Simulation summary

α-quartz SiO2 (P3121) was studied in DFT (LDA), where its structural energy difference relative to the P41212 form equals -12.48 meV atom⁻¹.